DFT results

| compound | space group | system | method | remark | result |
|---|---|---|---|---|---|
| As$_{4}$SnSr$_{3}$ | Pnma | Si$_{As}$, 8d site (0.13, 0.53, 0.96) | r2SCAN+rVV10 with HSE06 band edges | - | unpaired electrons (charge +1) 0.00; unpaired electrons (charge 0) 1; unpaired electrons (charge -1) 0.00 |
| chalcopyrite AlLiTe$_{2}$ | - | V$_{Te}$ | r2SCAN+rVV10 with HSE06 band edges | - | unpaired electrons (charge +2) 0.00; unpaired electrons (charge 0) 0.00; unpaired electrons (charge -1) 1; unpaired electrons (charge -2) 0.00 |
| delafossite CuGaO$_{2}$ | R$\bar{3}$m | H$_{i}$ | r2SCAN with HSE06 band edges | - | unpaired electrons (charge +1) 0.00; unpaired electrons (charge 0) 1; unpaired electrons (charge -1) 0.00 |
| Au$_{2}$BaO$_{4}$ | I4$_{1}$/a | V$_{O}$ | r2SCAN with HSE06 band edges | - | unpaired electrons (charge 0) 0.00; unpaired electrons (charge -1) 1; unpaired electrons (charge -2) 0.00 |
| tetragonal FLaO | - | La$_{i}$ | r2SCAN with HSE06 band edges | further charges may be stable | unpaired electrons (charge +3) 0.00; unpaired electrons (charge +2) 1; unpaired electrons (charge +1) 2 |
| C$_{2}$CaN$_{2}$S$_{2}$ | C2/c | H$_{i}$ | r2SCAN with HSE06 band edges | - | unpaired electrons (charge +1) 0.00; unpaired electrons (charge 0) 1; unpaired electrons (charge -1) 0.00 |
| CdMg$_{2}$O$_{3}$ | P$\bar{3}$m1 | V$_{Mg}$ | r2SCAN with HSE06 band edges | - | unpaired electrons (charge -1) 1; unpaired electrons (charge -2) 0.00 |
| Ba$_{2}$O$_{8}$Sn$_{3}$ | C2/m | N$_{O}$, Wyckoff position 4i (0.09, 0, 0.4) | r2SCAN with HSE06 band edges | - | unpaired electrons (charge +3) 0.00; unpaired electrons (charge +2) 1; unpaired electrons (charge +1) 0.00; unpaired electrons (charge 0) 1; unpaired electrons (charge -1) 0.00 |
| BeNa$_{2}$O$_{4}$Si | P2$_{1}$/c | Mg$_{Na}$, Wyck. 4e, frac. coords [0.0, 0.21, 0.11] | r2SCAN with HSE06 band edges | further charges may be stable | unpaired electrons (charge +1) 0.00; unpaired electrons (charge 0) 1 |
| chalcopyrite CuInSe$_{2}$ | I$\bar{4}$2d | Se$_{In}$ | r2SCAN with HSE06 band edges | - | unpaired electrons (charge +1) 0.00; unpaired electrons (charge 0) 1; unpaired electrons (charge -1) 0.00 |
| FeSbS | P21/c | As on S's site | r2SCAN with HSE06 band edges | - | unpaired electrons (charge 0) 1; unpaired electrons (charge -1) 0.00 |
| Mg$_{3}$N$_{4}$W | Pmn2$_{1}$ | W$_{N}$, 2a site at (0, 0.83, 0.14) | r2SCAN with HSE06 band edges | further charges may be stable | unpaired electrons (charge +2) 1; unpaired electrons (charge +1) 2; unpaired electrons (charge -1) 2; unpaired electrons (charge -2) 1; unpaired electrons (charge -3) 0.00 |